Q: What does PET-OMAD-S (machine-learned potential) give for InAlPAs [P3m1]?
A: The formation energy is -0.31 eV per atom.

Q: What does SevenNet-0 (machine-learned potential) give for ordered Sn0.25Si0.75O2 [Fmm2]?
A: The formation energy is -2.43 eV per atom.

Q: What does RPBE give for CdCoO2 [P-4m2] (remark: not the ground state)?
A: The formation energy is -0.69 eV per atom.

Task: estimate the PBE result for ordered CdS0.625Se0.375 [P3m1].
Answer: formation energy -0.62 eV per atom

Q: What does vdW-DF-cx give for ordered TaW0.5Mo0.5Se4 [P3m1] (remark: doubtful: it includes the strain energy of another functional's geometry)?
A: The formation energy is -0.70 eV per atom.

Task: estimate the LDA result for As2Fe2Na [I4/mmm] (remark: doubtful: it includes the strain energy of another functional's geometry).
Answer: formation energy -0.18 eV per atom

Task: estimate the PBE result for Bi2Mn3Zr3 [R32] (spin-polarized, FM).
Answer: formation energy 0.09 eV per atom

Q: What does r2SCAN give for PdNi2 [Immm] (spins ferromagnetic) (remark: doubtful: it includes the strain energy of another functional's geometry)?
A: The formation energy is 0.04 eV per atom.

Q: What does PBE give for Ni2Pt [Immm]?
A: The formation energy is -0.07 eV per atom.

Q: What does SevenNet-0 (machine-learned potential) give for Mn6AgZnN2 [P4/mmm]?
A: The formation energy is -0.16 eV per atom.

Task: estimate the PET-OMAD-S (machine-learned potential) result for AlCW2 [R-3m].
Answer: formation energy 0.01 eV per atom

Q: What does PET-OMAD-S (machine-learned potential) give for Al3V3N8 [R-3m]?
A: The formation energy is -0.95 eV per atom.

Task: estimate the PBE result for CaSrHf2O6 [Amm2].
Answer: formation energy -3.25 eV per atom

Task: estimate the PBEsol result for K3ZnCl5 [I4/mcm].
Answer: formation energy -1.74 eV per atom

Task: estimate the PBEsol+D3(BJ) result for Al2LaLuO6 [Imm2] (remark: doubtful: it includes the strain energy of another functional's geometry).
Answer: formation energy -3.41 eV per atom

Task: estimate the r2SCAN+rVV10 result for HfMoN2 [P-3m1].
Answer: formation energy -1.09 eV per atom